Computed values

Calculations on NbP in P-6m2 with SCAN yield a volume of 15.9 Å3/atom.